First-principles data

PET-OMat-S+D3(BJ) (machine-learned potential) predicts that Ga2Al2BAs5 (R3m, No. 160) (biaxially strained by +1.5% in the (10-10) plane) has a strain energy per atom of 4.549 meV atom⁻¹ and an average of the two in-plane principal stresses (tension taken as positive) of 2.281 GPa.
r2SCAN+D3(BJ) predicts that LiBiOSe (P4/nmm, No. 129) (under biaxial strain of -2.25% in the (001) plane, other dimensions fixed) has a strain energy per atom of 11.78 meV atom⁻¹ and an average of the two in-plane principal stresses (tension taken as positive) of -5.053 GPa.
PET-OMat-S (machine-learned potential) gives CaO2 (Cmcm, No. 63) (biaxially strained by -3% in the (001) plane) a strain energy per atom of 12.69 meV atom⁻¹ and an average of the two in-plane principal stresses (tension taken as positive) of -5.095 GPa.
rSCAN gives zinc-blende AlAs (F-43m) (+1.5% biaxial strain in the (110) plane) a strain energy per atom of 5.053 meV atom⁻¹ and an average of the two in-plane principal stresses (tension taken as positive) of 2.366 GPa.